Computed values

hydroxylated α-Al2O3(0001), with 15.3 bridging OH per nm², C atom (in a molecule with no bond to the surface; bonded to 3 H and C; one of 4 alike) of intact adsorbed SiH2(NEt2)2, coverage 0.73 per nm² | PBEsol ΔSCF on r2SCAN+rVV10 geometries (remark: its lab check passed, but had no case like this) | C 1s binding energy (referenced to the vacuum level of the adsorbate-free surface, calibrated to one measured line): 289.22 eV
aluminum nitride, Zn_Al-Ca_Al complex, charge +1, spin 3/2, about Cs symmetry, nucleus: N with 2 Al at 1.86 Å, 1 Zn at 2.07 Å and 1 Ca at 2.19 Å, 3.74 Å from the atom with the most spin | r2SCAN on HSE06 geometries (remark: a state with opposed spins is lower; the ground state is unsure; in a test radical the isotropic part was over 25% off the all-electron value) | ¹⁴N Fermi contact hyperfine constant: 12.6 MHz | ¹⁴N anisotropic hyperfine constant b (A∥ = a + 2b): 9.44 MHz
parallel bilayer of GaSe-type AlS in AbbA BccB stacking, stacking listed bottom to top, anions in uppercase | optB86b-vdW (remark: not checked against measurements) | absolute VBM position (referenced to the vacuum above): -6.182 eV | conduction band minimum relative to the top vacuum level: -4.334 eV
monoclinic hafnium oxide, S_O-Al_Hf complex, charge 0, spin 1/2, on the O site with 3 Hf at a mean 2.08 Å, about C1 symmetry, nucleus: Hf with 7 O at 2.08 to 2.24 Å and 1 S at 3.02 Å, 3.02 Å from the atom with the most spin | PBEsol on HSE06 geometries (remark: this charge is never the stable one) | local spin population from Voronoi analysis: -0.005 electrons
rhenium [#194], pure shear stress on the (0001) plane in the [1-100] direction | r2SCAN (remark: this method missed its lab check; in r2SCAN the structure is unstable, or nearly so, even before it's strained; earlier instabilities weren't tested) | theoretical strength in shear τth (first local maximum of the Cauchy stress): 10.5 GPa | ideal-strength-to-shear-modulus ratio: 0.063
gaseous RuCl2I2 | r2SCAN-D4//ωB97X-D3(BJ) (remark: a ground state's spin is unsure) | triplet energy relative to the singlet state: 7.4 kJ/mol | energy of the quintet relative to the singlet: -2.6 kJ/mol
hexagonal InN (P63mc) in which Si substitutes for 2.78% of the In (dopant concentration 8.9×10²⁰ cm⁻³), neutral dopants arranged periodically, fixed undoped r2SCAN cell, without spin-orbit interaction | TASK on r2SCAN geometries (remark: not checked against measurements) | calculated undoped band-gap energy Eg0: 0.585 eV
reaction Cu(hfac)2(g) + 2 Al(CH3)3(g) + 21/2 H2(g) → CuAl(s) + Al(hfac)(CH3)2(g) + CH3CCH(g) + C2H4(g) + 4 CH4(g) + 2 H2O(g) + 6 HF(g), hfac: hexafluoroacetylacetonate | RPBE//rev-vdW-DF2 (remark: this method missed its lab check, putting depositions too far uphill) | electronic energy change of the reaction, ΔE: -9.84 eV | reaction Gibbs energy at 200 °C with all gaseous species at partial pressures of 1 bar: -10.10 eV | reaction Gibbs energy at 300 °C with all gaseous species at partial pressures of 1 bar: -10.45 eV | reaction Gibbs energy at 400 °C with all gaseous species at partial pressures of 1 bar: -10.77 eV
interstitial oxygen close to the interface of SiO₂ with the (001) face of silicon (model 3), 6.7 Å into the Si from interface 2, bonded to 2 Si at charge 0, Fermi level at the VBM of Si, against O2 molecules | r2SCAN (remark: one site in one model; not converged with the cell's size; not checked against measurements) | formation energy of the 0 charge state: -2.96 eV
excess fluorine atom in a-TiN, mean over sampled cells, zero-point vibrations neglected | PBEsol on rescaled r2SCAN geometries (remark: not checked against measurements; the glass itself settled at a site, which makes this unsure; a most stable site has a host atom moved to another place, and a lower one may have been missed; a cell of the glass isn't fully settled; a learned potential made the glass) | solution energy per atom at the most stable site relative to F₂ gas: -4.64 eV
amorphous GeO₂ network, reaction Ge-O + NH3 → Ge-NH2 + H-O of one molecule with one Ge-O bond, at a typical bond (1.76 Å): attacked Ge neighbours O 1.74, O 1.75, O 1.76, O 1.77 Å, leaving O to 2 Ge at 126° to the bond | PBE0-D3(BJ) on r2SCAN+rVV10 geometries (remark: a learned potential made the glass) | calculated electronic gap of the cell at k = 0 before the gas molecule enters: 6.01 eV | calculated Eg(Γ) of the cell in the reactant complex: 5.62 eV
gas-phase oxidative addition Pt(CH3)2(cod) + CH3CH2I → Pt(C2H5)(CH3)2(cod)I, cod: 1,5-cyclooctadiene | transition-state theory with Eckart tunneling on ωB97M-V//ωB97X-D3(BJ) (remark: this method missed its lab check on rates; may be far slower at low pressure; backside and radical paths weren't searched) | log10 per-collision reaction probability (HPL, 100 °C): -27.3 | log10 per-collision reaction probability (HPL, 200 °C): -22.8 | log10 per-collision reaction probability (HPL, 300 °C): -19.8 | log10 per-collision reaction probability (HPL, 400 °C): -17.7
the reaction Ru(C2H5)Cp(CO)2* + O* → Ru(C2H5)(CO)2* + cyclo[CH(O)CHCHCHCH]* on Ru(10-11) | harmonic transition-state theory on optB88-vdW//rev-vdW-DF2 (remark: the same calculation in rev-vdW-DF2 missed its lab check on barriers; the saddle is only one stage's, and another may be higher; the barrier may be far too high, as the path may not begin at the reactant's lowest pose; DFT didn't follow the whole path) | log10 of the forward rate coefficient in s⁻¹ per surface site at 200 °C, for unit coverages of the reactants: -1.6 | log10 of the forward rate coefficient in s⁻¹ per surface site at 300 °C, for unit coverages of the reactants: 0.9 | log10 of the forward rate coefficient in s⁻¹ per surface site at 400 °C, for unit coverages of the reactants: 2.7 | log10 kb (s⁻¹ per site, unit coverages) at 300 °C: -1.5
clean Ti(0001) single-crystal surface, ordered monolayer of the thiol C18H38S (R-SH → RS* + ½ H2, R = octadecyl), 1-molecule cell, 4.49 molecules/nm² | BEEF-vdW on rev-vdW-DF2 geometries (remark: this kind of calculation missed its lab check; r2SCAN+rVV10's magnetism here may be an artefact; such changes were mostly too negative; without spin, though the layer may be magnetic) | Φ_coated − Φ_uncoated: -1.81 eV
hydroxylated (-111) surface of monoclinic ZrO₂ with 4.5 bridging OH groups per nm², N atom (bonded to 2 C and Hf) of intact adsorbed HfCp(NMe2)3, adsorbed at a surface density of 0.75 × 10¹⁴ per cm² | PBEsol ΔSCF on r2SCAN+rVV10 geometries (remark: not checked against measurements; partly dissociated, with a bond stretched by over 18%; at best metastable, as a reacted form is lower; a bond of the surface opens) | core-level N 1s binding-energy shift relative to N bonded to 2 C and Hf in gaseous HfCp(NMe2)3, a mean over 3 such atoms: -1.01 eV
O-vacancy defect near the Al-doped HfO₂/SiO₂/Si(001) interfaces, 0.5 Å into the amorphous SiO2 from interface 2, the first interface of SiO2 with HfO2 | TASK (remark: one site in one model; a metastable level in HSE06; includes a wider rearrangement of the stack; the same calculation in HSE06 missed its lab check) | thermodynamic charge-state transition energy (+2/+1) from the top of the silicon valence band: 0.67 eV